PBE+D3(BJ) run on rhombohedral MoSeTe in R3m, +1% biaxial strain in the (0001) plane finished: strain-induced change in total energy = 2.223 meV/atom, mean in-plane stress (negative in compression) = 1.754 GPa
DFT (PBEsol) run on tetragonal GaSc₅N₆ in P4/mmm, -2% biaxial strain in the (001) plane finished: strain-induced change in total energy = 13.14 meV/atom, mean in-plane stress (negative in compression) = -9.916 GPa
rev-vdW-DF2 run on trigonal CdGe₂SiTe₅ in P3m1, -2.4% biaxial strain in the (0001) plane, other dimensions held (remark: doubtful) finished: strain-induced change in total energy = 10.73 meV/atom
SevenNet-0 (machine-learned potential) run on tetragonal Cu₂TiHfGe₂ in I4mm, +3.6% biaxial strain in the (110) plane, other dimensions held finished: strain-induced change in total energy = 30.21 meV/atom, mean in-plane stress (negative in compression) = 8.128 GPa
PET-OMat-S+D3(BJ) (machine-learned potential) run on monoclinic Al₅Ga₂As₇ in C2, -1.5% biaxial strain in the (100) plane finished: strain-induced change in total energy = 3.737 meV/atom, mean in-plane stress (negative in compression) = -1.791 GPa
PET-OMAD-S (machine-learned potential) run on monoclinic AlGaInN₃ in Cc, -1.2% biaxial strain in the (100) plane finished: strain-induced change in total energy = 3.510 meV/atom, mean in-plane stress (negative in compression) = -3.783 GPa
PET-OMAD-S (machine-learned potential) run on MoSe₂, ultrathin sheet, +0.5% uniaxial strain in its plane, at right angles to a shortest lattice vector finished: strain-induced change in total energy = 0.280 meV/atom, σ_2D (uniaxial, tensile positive) = 0.542 N/m
rigid-ion Morse (force field) run on cubic BaTiO3 in Pm-3m, +2% uniaxial strain along [111], other dimensions held finished: strain-induced change in total energy = 5.200 meV/atom, uniaxial normal stress (compression negative) = 6.393 GPa
Tersoff (force field) run on rhombohedral ordered Ge₀.₂Si₀.₈ in R3m, +3% uniaxial strain along [11-20], other dimensions held finished: strain-induced change in total energy = 9.799 meV/atom, uniaxial normal stress (compression negative) = 5.019 GPa
MACE-MPA-0 (machine-learned potential) run on fluorite-type NiSi₂, -2.25% uniaxial strain along [110] finished: strain-induced change in total energy = 3.055 meV/atom, uniaxial normal stress (compression negative) = -3.184 GPa
DFT (PBEsol) run on In2TeSe, sheet, -1% uniaxial strain in its plane, at right angles to a shortest lattice vector finished: strain-induced change in total energy = 0.530 meV/atom, σ_2D (uniaxial, tensile positive) = -0.460 N/m
r2SCAN meta-GGA run on rhombohedral Ag in R-3m, +1.5% uniaxial strain along [1-100] (remark: doubtful) finished: strain-induced change in total energy = 1.148 meV/atom